Calculated properties

Within DFT-PBEsol, the band of the symmetric Si-H stretch of SiH3 bonded to Si (one mode per cell) at the reacting site after the step Si2H6(g) → Si2H5* + H* (at the two atoms of one dimer (bare Si and bare Si)) on Si(001)-2×1 with all other surface sites capped by H (2.4 nm² cell) (remark: the product may have lower forms) is found to have a harmonic wavenumber of 2120 cm-1. Within rev-vdW-DF2, the band of the bend of CH bonded to two C and Hf (the highest in wavenumber of 5 such; 2 modes per cell) at the reacting site after the step O-H* + Hf(MeCp)2Me(OMe) → O-Hf(MeCp)2(OMe)* + CH4 on (101) surface of α-cristobalite SiO2 with 4.9 Q³ silanols/nm² (1.6 nm² cell) (remark: such values missed their lab check in r2SCAN+rVV10; the product may have lower forms) is found to have a harmonic wavenumber (intensity-weighted mean) of 1220 cm-1.